{"formula": "CsAlCl4 (100) surface", "sg": "Pnma", "case": "5.8 Å slab", "xc": "TASK", "ionization potential [eV]": 8.1}
{"formula": "Sr2Ta2O7 (110) surface", "sg": "C2/m", "case": "5.6 Å slab", "xc": "hybrid DFT (HSE06)", "ionization potential [eV]": 7.4}
{"formula": "Pb2CdO2I2", "sg": "C2/m", "case": "free-standing 2D crystal, number of layers: 1", "xc": "hybrid DFT (HSE06)", "ionization potential [eV]": 6.2}
{"formula": "Ga2SnI6", "sg": "R3", "case": "sheet, 1 layer", "xc": "DFT-LDA", "ionization potential [eV]": 6.2}